## ordered In<sub>0.25</sub>Al<sub>0.75</sub>P in P-43m, Co<sub>In</sub>, chemically ordered alloy
r2SCAN with HSE06 band edges results
remark: this method missed its lab check
most positive thermodynamically stable charge state: 1 e
lower end of the stable charge-state range: -1 e

## ordered Mg<sub>0.125</sub>Zn<sub>0.875</sub>Se in F-43m, Sb<sub>Mg</sub>, chemically ordered alloy
HSE06 results
remark: a charge may not be stable
most positive thermodynamically stable charge state: 3 e

## stibnite Sb<sub>2</sub>S<sub>3</sub> in Pnma, Pt<sub>i</sub>
HSE06 results
remark: a further charge may be stable; a lower state may be missing; this method missed its lab check
most positive thermodynamically stable charge state: 4 e
lower end of the stable charge-state range: -2 e

## ordered AlSb<sub>0.5</sub>As<sub>0.5</sub> in P-4m2, Fe<sub>i</sub>, chemically ordered alloy
HSE06 results
remark: a lower state may be missing; a further charge may be stable; this method missed its lab check
most positive thermodynamically stable charge state: 1 e
lower end of the stable charge-state range: 0.00 e